The Sb<sub>N</sub> defect in beta-trisilicon tetranitride (charge +2, on the N site with 3 Si at 1.73 Å, atom: Si with 3 N at 1.69 to 1.70 Å and 1 Sb at 2.36 Å, 2.4 Å from the defect) was studied in r²SCAN, where its Si Bader charge q (ground state) equals 2.91 e and its Bader charge difference Δq of Si (defective minus pristine crystal) equals -0.17 e.